DFT results

## Mn at the Σ13 (320)[001] symmetric tilt grain boundary in fcc Cu, substituting for Cu, 1.45 solute atoms per nm²
PBEsol + Landauer transport results
remark: the same calculation in r2SCAN missed its lab check on pure metals' clean boundaries; what a magnetic solute adds depends strongly on the functional; may not be converged
specific resistance of one spin channel alone (spin up): 0.252 fΩ m²
specific resistance of one spin channel alone (spin down): 0.463 fΩ m²